First-principles data

DFT-PBEsol run on SiC2N4 (space group Pn-3m, #224), at 3 GPa (remark: without LO-TO splitting) finished: top optical phonon = 2479 cm⁻¹
PET-OMat-S (machine-learned potential) run on AuCuGa4 (space group P4/mmm) finished: bulk modulus = 75 GPa
DFT-PBEsol run on Ga3AlP2As2 (space group Fmm2, #42), sheared by +5.4% between the [010] and [001] axes (remark: doubtful) finished: static permittivity = 13.3
DFT-HSE06 run on SnSi5 (space group P3m1, #156), +3% (0001) biaxial strain, out-of-plane dimension fixed finished: theoretical smallest direct gap = 0.853 eV, energy relative to the unstrained cell = 24.29 meV/atom, mean in-plane stress, positive in tension = 5.486 GPa
HSE12s run on La2GeTiO6 (space group R-3, #148) finished: theoretical smallest direct gap = 2.442 eV
MACE-MPA-0 (machine-learned potential) run on Ti2PtAuIn2 (space group P-6m2, #187) finished: elastic constant C44 = 20.89 GPa, Poisson's ratio (Hill average) = 0.388, longitudinal speed of sound in a polycrystal = 3.654 km/s, transverse speed of sound in a polycrystal = 1.564 km/s, elastic Debye temperature = 200.4 K
PET-OMat-S (machine-learned potential) run on Mg3Zn2O5 (space group Immm, #71), at 2 GPa finished: volume = 9.7 Å³ per atom
DFT-HSE06 run on BaHgAsH (space group P4/nmm) (remark: doubtful: it relaxed to a cell whose proportions differ from the given one's by over 8%) finished: lowest optical phonon at the zone centre (negative if imaginary) = -29.99 cm⁻¹